{"formula": "first intermediate in the cleavage of the Ti–O bond of the TiO2 cluster model Ti(OH)3-OTi(OH)3 by HF in aqueous solution", "case": "3 further explicit waters, etchant at 1 mol/L, a path on which the metal first binds the new group; at this point: with the bond whole and a new group other than water on the metal", "xc": "ωB97M-V/SMD//B3LYP-D4", "Wiberg bond index of the Ti–O bond to the leaving group": 0.90, "intrinsic atomic orbital (IAO) charge on the Ti center [e]": 1.54, "leaving-oxygen IAO charge [e]": -0.75, "WBI of the newly formed Ti–F bond": 0.72}
{"formula": "2nd TS for Ti-O cleavage with HF2⁻(aq) as the etching species and the TiF3-OTi(OH)3 cluster standing in for TiO2", "case": "3 further explicit waters, etchant at 1 mol/L, a path on which the metal first binds the new group; at this point: Ti-F forms and H transfer", "xc": "ωB97M-V/SMD//B3LYP-D4", "Wiberg bond index of the Ti–O bond to the leaving group": 0.93, "intrinsic atomic orbital (IAO) charge on the Ti center [e]": 1.64, "leaving-oxygen IAO charge [e]": -0.73, "Wiberg index of the developing Ti···F bond": 0.06}
{"formula": "the first intermediate in the aqueous cleavage of the Ti-O bond of Ti(OH)2F-OTi(OH)3 (a cluster model of TiO2) by HF2⁻", "case": "3 further explicit waters, etchant at 1 mol/L, a path on which the metal first binds the new group; at this point: with the bond whole and a new group other than water on the metal", "xc": "ωB97M-V/SMD//B3LYP-D4", "Wiberg bond index of the Ti–O bond to the leaving group": 0.91, "intrinsic atomic orbital (IAO) charge on the Ti center [e]": 1.57, "leaving-oxygen IAO charge [e]": -0.74}
{"formula": "first transition state for Ti–O bond cleavage in Ti(OH)3-OTi(OH)3 (TiO2 cluster model) by H3PO4 in water", "case": "3 further explicit waters, etchant at 1 mol/L, a path on which the metal first binds the new group; at this point: Ti-O forms", "xc": "ωB97M-V/SMD//B3LYP-D4", "Wiberg bond index of the Ti–O bond to the leaving group": 0.98, "intrinsic atomic orbital (IAO) charge on the Ti center [e]": 1.53, "leaving-oxygen IAO charge [e]": -0.74, "Wiberg index of the developing Ti···O bond": 0.07}
{"formula": "first transition state for Ti–O bond cleavage in Ti(OH)3-OTi(OH)3 (TiO2 cluster model) by HBr in water", "case": "3 further explicit waters, etchant at 1 mol/L, its parts already together, a path on which the metal first binds the new group; at this point: Ti-Br forms and H transfer", "xc": "ωB97M-V/SMD//B3LYP-D4", "Wiberg bond index of the Ti–O bond to the leaving group": 0.63, "intrinsic atomic orbital (IAO) charge on the Ti center [e]": 1.48, "leaving-oxygen IAO charge [e]": -0.78, "Wiberg index of the developing Ti···Br bond": 0.27}
{"formula": "second intermediate in the aqueous cleavage of the Ti-O bond of Ti(OH)3-OSi(OH)3 (a cluster model of a silicate of Ti) by HF2⁻", "case": "3 further explicit waters, etchant at 1 mol/L, a path on which the metal first binds the new group; at this point: with the bond whole and a new group other than water on the metal", "xc": "ωB97M-V/SMD//B3LYP-D4", "Wiberg bond index of the Ti–O bond to the leaving group": 0.81, "intrinsic atomic orbital (IAO) charge on the Ti center [e]": 1.54, "leaving-oxygen IAO charge [e]": -0.92}
{"formula": "second transition state in the aqueous cleavage of the Ti-O bond of Ti(OH)3-OSi(OH)3 (a cluster model of a silicate of Ti) by F⁻", "case": "3 further explicit waters, etchant at 1 mol/L, a path on which the metal first binds the new group; at this point: 2 H transfers", "xc": "ωB97M-V/SMD//B3LYP-D4", "Wiberg bond index of the Ti–O bond to the leaving group": 0.37, "intrinsic atomic orbital (IAO) charge on the Ti center [e]": 1.48, "leaving-oxygen IAO charge [e]": -0.96}
{"formula": "the second transition state in the aqueous cleavage of the Ti-O bond of Ti(OH)3-OSi(OH)3 (a cluster model of a silicate of Ti) by H2O2 (keeping its O-O bond)", "case": "3 further explicit waters, etchant at 1 mol/L, a path on which the metal first binds the new group; at this point: Ti-O breaks", "xc": "ωB97M-V/SMD//B3LYP-D4", "Wiberg bond index of the Ti–O bond to the leaving group": 0.04, "intrinsic atomic orbital (IAO) charge on the Ti center [e]": 1.50, "leaving-oxygen IAO charge [e]": -0.92}
{"formula": "the fourth transition state in the aqueous cleavage of the Ti-O bond of Ti(OH)3-OTi(OH)3 (a cluster model of TiO2) by two HF", "case": "3 further explicit waters, etchant at 1 mol/L, its parts already together, a path on which the metal first binds the new group; at this point: H transfer", "xc": "ωB97M-V/SMD//B3LYP-D4", "Wiberg bond index of the Ti–O bond to the leaving group": 0.56, "intrinsic atomic orbital (IAO) charge on the Ti center [e]": 1.48, "leaving-oxygen IAO charge [e]": -0.82}
{"formula": "second transition state for Ti–O bond cleavage by aqueous F⁻ in the TiO2 cluster model TiF3-OTi(OH)3", "case": "3 further explicit waters, etchant at 1 mol/L, a path on which the metal first binds the new group; at this point: 3 H transfers", "xc": "ωB97M-V/SMD//B3LYP-D4", "Wiberg bond index of the Ti–O bond to the leaving group": 0.81, "intrinsic atomic orbital (IAO) charge on the Ti center [e]": 1.60, "leaving-oxygen IAO charge [e]": -0.82}
{"formula": "third intermediate in the aqueous cleavage of the Ti-O bond of Ti(OH)3-OTi(OH)3 (a cluster model of TiO2) by H3PO4", "case": "3 further explicit waters, etchant at 1 mol/L, a path on which the metal first binds the new group; at this point: with the bond whole and a new group other than water on the metal", "xc": "ωB97M-V/SMD//B3LYP-D4", "Wiberg bond index of the Ti–O bond to the leaving group": 0.36, "intrinsic atomic orbital (IAO) charge on the Ti center [e]": 1.49, "leaving-oxygen IAO charge [e]": -0.77}
{"formula": "second intermediate in the aqueous cleavage of the Ti-O bond of Ti(OH)3-OSi(OH)3 (a cluster model of a silicate of Ti) by HCl", "case": "3 further explicit waters, etchant at 1 mol/L, its parts already together, a path on which the metal first binds the new group; at this point: with the bond whole and a new group other than water on the metal", "xc": "ωB97M-V/SMD//B3LYP-D4", "Wiberg bond index of the Ti–O bond to the leaving group": 0.33, "intrinsic atomic orbital (IAO) charge on the Ti center [e]": 1.34, "leaving-oxygen IAO charge [e]": -0.86, "WBI of the newly formed Ti–Cl bond": 0.66}
{"formula": "the third transition state in the aqueous cleavage of the Ti-O bond of TiF3-OTi(OH)3 (a cluster model of TiO2) by HF2⁻", "case": "3 further explicit waters, etchant at 1 mol/L, a path on which the metal first binds the new group; at this point: H transfer", "xc": "ωB97M-V/SMD//B3LYP-D4", "Wiberg bond index of the Ti–O bond to the leaving group": 0.41, "intrinsic atomic orbital (IAO) charge on the Ti center [e]": 1.64, "leaving-oxygen IAO charge [e]": -0.79}
{"formula": "first transition state (TS1) in the aqueous reaction of F⁻ with Ti(OH)3-OTi(OH)3 (TiO2 model cluster, Ti-O scission)", "case": "3 further explicit waters, etchant at 1 mol/L, a path on which the metal first binds the new group; at this point: Ti-F forms", "xc": "ωB97M-V/SMD//B3LYP-D4", "Wiberg bond index of the Ti–O bond to the leaving group": 0.87, "intrinsic atomic orbital (IAO) charge on the Ti center [e]": 1.49, "leaving-oxygen IAO charge [e]": -0.78, "Wiberg index of the developing Ti···F bond": 0.09}
{"formula": "TS1 for Ti-O cleavage of Ti(OH)2F-OTi(OH)3 (TiO2 cluster model) by HF + H3O⁺ in aqueous solution", "case": "3 further explicit waters, etchant at 1 mol/L, its parts already together, a path on which the metal first binds the new group; at this point: Ti-F forms and 2 H transfers", "xc": "ωB97M-V/SMD//B3LYP-D4", "remark": "the vibrations don't confirm a saddle", "Wiberg bond index of the Ti–O bond to the leaving group": 0.93, "intrinsic atomic orbital (IAO) charge on the Ti center [e]": 1.59, "leaving-oxygen IAO charge [e]": -0.72}
{"formula": "first transition state for Ti–O bond cleavage in Ti(OH)2F-OTi(OH)3 (TiO2 cluster model) by HF in water", "case": "3 further explicit waters, etchant at 1 mol/L, a path on which the metal first binds the new group; at this point: Ti-F forms and H transfer", "xc": "ωB97M-V/SMD//B3LYP-D4", "Wiberg bond index of the Ti–O bond to the leaving group": 0.96, "intrinsic atomic orbital (IAO) charge on the Ti center [e]": 1.55, "leaving-oxygen IAO charge [e]": -0.74, "Wiberg index of the developing Ti···F bond": 0.06}
{"formula": "second transition state for Ti–O bond cleavage in Ti(OH)3-OTi(OH)3 (TiO2 cluster model) by H3PO4 in aqueous solution", "case": "3 further explicit waters, etchant at 1 mol/L, a path on which the metal first binds the new group; at this point: Ti-O forms", "xc": "ωB97M-V/SMD//B3LYP-D4", "Wiberg bond index of the Ti–O bond to the leaving group": 1.05, "intrinsic atomic orbital (IAO) charge on the Ti center [e]": 1.50, "leaving-oxygen IAO charge [e]": -0.69, "Wiberg index of the developing Ti···O bond": 0.05}
{"formula": "the second transition state in the aqueous cleavage of the Ti-O bond of Ti(OH)3-OTi(OH)3 (a cluster model of TiO2) by H2O2 (keeping its O-O bond)", "case": "3 further explicit waters, etchant at 1 mol/L, a path on which the metal first binds the new group; at this point: 2 H transfers", "xc": "ωB97M-V/SMD//B3LYP-D4", "Wiberg bond index of the Ti–O bond to the leaving group": 0.83, "intrinsic atomic orbital (IAO) charge on the Ti center [e]": 1.51, "leaving-oxygen IAO charge [e]": -0.76}